DFT results

Crystal, System, Theory, Remark, Bond length Si-H [Å], Bond length Si-Si [Å], Bond length Si-Cl (to the adsorbate) [Å]
"Si(100)-(2×1), with one H on each dimer atom", "surface Si atom (bonded to H and 2 Si, and to Cl of the adsorbate; level with the adsorbate-free surface's top heavy atom; one of 2 alike) beside reacted Cl2 (split into 2 × Cl (on Si)), coverage 0.85 per nm²", r2SCAN+rVV10, other products may be lower, 1.48, 2.34, 2.08